Calculated properties

SiC (silicon carbide) in P6_3mc, 4H polytype, in tension along [2-1-10], other stresses relaxed by DFT (r2SCAN) => length of the most stretched Si–C bond at 12.5% tensile strain 2.008 Å, length of the most stretched Si–C bond at 15% tensile strain 2.035 Å, length of the most stretched Si–C bond at 17.5% tensile strain 2.064 Å, length of the most stretched Si–C bond at 20% tensile strain 2.093 Å, length of the most stretched Si–C bond at 22.5% tensile strain 2.123 Å, length of the most stretched Si–C bond at 25% tensile strain 2.152 Å
Si (silicon) in Fd-3m, ordered alloy with carbon at a site fraction x = 1/8 on the silicon sublattice, neutral Si7C cell of symmetry P-43m, in tension along [111], other stresses relaxed by DFT (r2SCAN) => length of the most stretched Si–C bond at 11.8% tensile strain 2.402 Å, length of the most stretched Si–C bond at 12.5% tensile strain 2.468 Å, length of the most stretched Si–C bond at 13.1% tensile strain 2.540 Å, length of the most stretched Si–C bond at 13.8% tensile strain 2.627 Å, length of the most stretched Si–C bond at 15% tensile strain 2.862 Å